{"formula": "rhombohedral AsGa₃InSb₃", "sg": "R3m", "xc": "PBEsol", "Debye temperature Θ_D from the average sound velocity [K]": 239.4}
{"formula": "hexagonal AgBa₂LiP₂", "sg": "P6̄m2", "xc": "PET-OMAD-S+D3(BJ) (machine-learned potential)", "lowest ω_opt(Γ) (< 0 if imaginary) [cm^-1]": 72.16, "lattice thermal conductivity (κ_xx + κ_yy + κ_zz)/3 at 300 K [W/mK]": 2.884, "lattice contribution to the thermal conductivity normal to the c axis at 300 K [W/mK]": 3.202, "κ_ph ∥ c at 300 K [W/mK]": 2.248, "κ_l,avg (300 K, no isotope scattering) [W/mK]": 2.906}